Simulation summary

| Formula | Symmetry | System | Method | Result |
|---|---|---|---|---|
| TiSi$_3$O$_8$ | C2/m | +0.75% isotropic strain within the (010) plane | DFT-LDA | theoretical E$_{gap}$ 1.60 eV |
| MoReTe$_4$ | P-6m2 | - | DFT (PBE) | near-Fermi-level density of states (DOS, window half-width ≈ 0.2 eV) 0.468 states/eV per atom; spin polarization ratio near the Fermi energy 47.95 %; max. atomic spin moment m$_s$ 0.800 Bohr magnetons |